Simulation summary

When a C atom (in a molecule with no bond to the surface; bonded to H and 2 C; one of 4 alike) of intact adsorbed benzotriazole on amorphous SiO2 with 4.1 Si-CH3 groups/nm² (coverage 0.69 per nm²) is calculated with r2SCAN on r2SCAN+rVV10 geometries (remark: one small patch, and a learned potential made the glass), the C Bader charge (ground state) is -0.04 e, the Bader charge on C in the core-hole state, including the charge of the hole is -1.24 e, the adsorbate Bader electron gain in the core-hole state (overstates charge transfer) is 0.07 and the difference between the highest and lowest initial-state C 1s shifts of like atoms is 0.16 eV.
When a C atom (in C2H6In; bonded to 3 H and In; one of 2 alike) of the adsorbed product of the step Si-H* + InMe3 → Si-InMe2* + CH4 on Si(100)-(2×1), with one H on each dimer atom (coverage 0.85 per nm²) is calculated with r2SCAN on r2SCAN+rVV10 geometries (remark: the product may have lower forms), the C Bader charge (ground state) is -0.27 e, the Bader charge on C in the core-hole state, including the charge of the hole is -1.21 e and the adsorbate Bader electron gain in the core-hole state (overstates charge transfer) is 0.34.
When a C atom (in C4H4S; bonded to H, C and S, and to Ru of the surface) of reacted thiophene (rearranged) on pristine ruthenium (0001) substrate (coverage 0.99 per nm²) is calculated with r2SCAN on r2SCAN+rVV10 geometries (remark: other products may be lower), the C Bader charge (ground state) is -0.27 e, the Bader charge on C in the core-hole state, including the charge of the hole is -1.19 e and the adsorbate Bader electron gain in the core-hole state (overstates charge transfer) is 0.89.
We ran DFT-r2SCAN on a phosphorus atom occupying a carbon lattice site next to hydrogen in an interstitial position in 4H-silicon carbide in P6_3mc (4H polytype, charge 0, on the C site with 4 Si at 1.89 Å, atom: C with 4 Si at 1.86 to 1.89 Å, 2.3 Å from the defect) and found that its net Bader charge on C in the ground state is -2.72 e and its C Bader charge variation ΔQ with respect to the perfect lattice is 0.01 e.
We ran r2SCAN on r2SCAN+rVV10 geometries on a C atom (bonded to 3 H and N; one of 6 alike) of intact adsorbed SiH(NMe2)3 on pristine TiN (100) facet (coverage 0.86 per nm²) (remark: the hole is probably overscreened in this small cell) and found that its Bader charge on C in the core-hole state, including the charge of the hole is -0.82 e and its adsorbate Bader electron gain in the core-hole state (overstates charge transfer) is 0.51.
When a C atom (bonded to 3 H and C) of intact adsorbed BuSH on pristine iridium (111) substrate (coverage 0.98 per nm²) is calculated with r2SCAN on r2SCAN+rVV10 geometries, the C Bader charge (ground state) is 0.09 e, the Bader charge on C in the core-hole state, including the charge of the hole is -1.11 e and the adsorbate Bader electron gain in the core-hole state (overstates charge transfer) is 0.34.
When a C atom (in C4H10Ga; bonded to 3 H and C; C-C 1.52 Å) of reacted GaEt3 (split into C4H10Ga (on Mo) and C2H5 (on Mo)) on pristine molybdenum (110) substrate (coverage 0.89 per nm²) is calculated with r2SCAN on r2SCAN+rVV10 geometries (remark: other products may be lower), the C Bader charge (ground state) is 0.03 e, the Bader charge on C in the core-hole state, including the charge of the hole is -1.10 e and the adsorbate Bader electron gain in the core-hole state (overstates charge transfer) is 0.63.
When a C atom (bonded to H, 2 C and Co; one of 5 alike) of intact adsorbed CoCp(CO)2 on Al2O3 (amorphous, 7.2 surface OH per nm²) (coverage 0.90 per nm²) is calculated with r2SCAN on r2SCAN+rVV10 geometries (remark: one small patch, and a learned potential made the glass; the surface is metastable, as it has a lower form), the C Bader charge (ground state) is -0.08 e, the Bader charge on C in the core-hole state, including the charge of the hole is -1.24 e, the adsorbate Bader electron gain in the core-hole state (overstates charge transfer) is 0.07 and the difference between the highest and lowest initial-state C 1s shifts of like atoms is 0.31 eV.
We ran r2SCAN on r2SCAN+rVV10 geometries on a C atom (in C2H5Zn; bonded to 2 H, C and Zn) of reacted ZnEt2 (split into C2H5Zn (on Rh) and C2H5 (on Rh)) on pristine rhodium (111) substrate (coverage 1.01 per nm²) (remark: other products may be lower) and found that its C Bader charge (ground state) is -0.29 e.
When migration of the carbon interstitial in OsAl in Pm-3m (at the highest saddle for diffusion in three dimensions, C next to 2 Os and 2 Al) is calculated with DFT-r2SCAN, the partial charge on carbon from Bader analysis is -1.36 e and the C Bader volume is 10.0 Å^3.
When a C atom (bonded to 3 H and Al; one of 3 alike) of intact adsorbed AlMe3 on hydroxylated MgO(111), with 13.1 bridging OH per nm² (coverage 1.09 per nm²) is calculated with r2SCAN on r2SCAN+rVV10 geometries, the C Bader charge (ground state) is -0.68 e, the Bader charge on C in the core-hole state, including the charge of the hole is -1.34 e, the adsorbate Bader electron gain in the core-hole state (overstates charge transfer) is 0.08 and the difference between the highest and lowest initial-state C 1s shifts of like atoms is 0.11 eV.
We ran r2SCAN on r2SCAN+rVV10 geometries on a C atom (bonded to 2 H, O and C) of intact adsorbed EtOH on HfO2 (amorphous, 6.7 surface OH per nm²) (coverage 0.84 per nm²) (remark: one small patch, and a learned potential made the glass) and found that its C Bader charge (ground state) is 0.48 e, its Bader charge on C in the core-hole state, including the charge of the hole is -0.60 e and its adsorbate Bader electron gain in the core-hole state (overstates charge transfer) is 0.13.
When a C atom (bonded to 2 C and O, and to Ru of the surface; one of 2 alike) of intact adsorbed acetylacetone (enol) on pristine RuAl (110) facet (coverage 1.00 per nm²) is calculated with r2SCAN on r2SCAN+rVV10 geometries, the C Bader charge (ground state) is 0.28 e, the Bader charge on C in the core-hole state, including the charge of the hole is -0.68 e, the adsorbate Bader electron gain in the core-hole state (overstates charge transfer) is 0.80 and the difference between the highest and lowest initial-state C 1s shifts of like atoms is 0.28 eV.
We ran r2SCAN on r2SCAN+rVV10 geometries on a C atom (in C9H21O3Ti; bonded to H, O and 2 C; one of 3 alike) of the adsorbed product of the step N-H* + Ti(OiPr)4 → N-Ti(OiPr)3* + iPrOH on β-Si3N4(0001) with 6.0 NH2 and 6.0 NH per nm² (coverage 0.67 per nm²) (remark: the product may have lower forms) and found that its C Bader charge (ground state) is 0.56 e, its Bader charge on C in the core-hole state, including the charge of the hole is -0.55 e, its adsorbate Bader electron gain in the core-hole state (overstates charge transfer) is 0.13 and its difference between the highest and lowest initial-state C 1s shifts of like atoms is 0.18 eV.
When a C atom (bonded to 3 H and C) of intact adsorbed BuSH on CoSi2(111) (bare, Si-Co-Si termination) (coverage 0.91 per nm²) is calculated with r2SCAN on r2SCAN+rVV10 geometries (remark: the hole is probably overscreened in this small cell), the Bader charge on C in the core-hole state, including the charge of the hole is -1.08 e and the adsorbate Bader electron gain in the core-hole state (overstates charge transfer) is 0.30.
When a C atom (bonded to H and 2 C, and to Co of the surface; one of 2 alike) of intact adsorbed pyrrole on pristine cobalt (0001) substrate (coverage 1.19 per nm²) is calculated with r2SCAN on r2SCAN+rVV10 geometries, the C Bader charge (ground state) is -0.11 e, the Bader charge on C in the core-hole state, including the charge of the hole is -1.20 e and the adsorbate Bader electron gain in the core-hole state (overstates charge transfer) is 0.83.